First-principles data

| compound | space group | case | functional | result |
|---|---|---|---|---|
| WMo | No. 65 | (100) in-plane biaxial strain of +2% | DFT-PBEsol | lowest zone-center optical phonon frequency (negative if imaginary) 138.5 cm⁻¹ |
| MnCoSn2 | No. 10 | - | MACE-MPA-0 (machine-learned potential) | lowest zone-center optical phonon frequency (negative if imaginary) 57.16 cm⁻¹ |
| In5BN6 | P31m | - | PET-OMat-S+D3(BJ) (machine-learned potential) | lowest zone-center optical phonon frequency (negative if imaginary) 94.51 cm⁻¹ |
| TaNb3P4 | No. 5 | (001) in-plane biaxial strain of -3% | PET-OMat-S (machine-learned potential) | lowest zone-center optical phonon frequency (negative if imaginary) 136.1 cm⁻¹ |
| SrBi2TiO6 | R32 | - | SevenNet-l3i5 (machine-learned potential) | lowest zone-center optical phonon frequency (negative if imaginary) -261.0 cm⁻¹ |
| Na6S5O | P31m | -1.5% biaxial strain in the (0001) plane | DFT-PBEsol | lowest zone-center optical phonon frequency (negative if imaginary) 49.99 cm⁻¹ |
| NiCu7 | No. 65 | - | MACE-MPA-0 (machine-learned potential) | lowest zone-center optical phonon frequency (negative if imaginary) 109.5 cm⁻¹ |
| C | Fd-3m | +3% biaxial strain in the (110) plane | DFT-PBE | lowest zone-center optical phonon frequency (negative if imaginary) 1183 cm⁻¹ |
| HfF2I2 | No. 65 | - | PET-OMAD-S+D3(BJ) (machine-learned potential) | lowest zone-center optical phonon frequency (negative if imaginary) 32.33 cm⁻¹ |
| ZnSnO2 | No. 6 | - | DFT-PBEsol | lowest zone-center optical phonon frequency (negative if imaginary) 106.4 cm⁻¹ |
| zirconium tetrachloride | No. 13 | - | PBE+D3(BJ) | lowest zone-center optical phonon frequency (negative if imaginary) 42.53 cm⁻¹; average electronic part of the relative permittivity 3.372; zero-frequency electronic refractive index (directional average) 1.836 |
| Cs5Sr2Bi3 | I4/mmm | - | PET-OMat-S (machine-learned potential) | lowest zone-center optical phonon frequency (negative if imaginary) 20.28 cm⁻¹ |
| Co2AgPd2Si5 | No. 99 | - | PET-OMat-S (machine-learned potential) | lowest zone-center optical phonon frequency (negative if imaginary) -52.33 cm⁻¹ |
| InGaSSe | No. 187 | - | PET-OMAD-S+D3(BJ) (machine-learned potential) | lowest zone-center optical phonon frequency (negative if imaginary) 24.82 cm⁻¹ |
| Ga2TeSe | R3m | - | revPBE+D3(BJ) | lowest zone-center optical phonon frequency (negative if imaginary) 49.08 cm⁻¹ |
| GeSi2 | No. 164 | (0001) in-plane biaxial strain of +1.2% | DFT-PBEsol | lowest zone-center optical phonon frequency (negative if imaginary) 70.33 cm⁻¹ |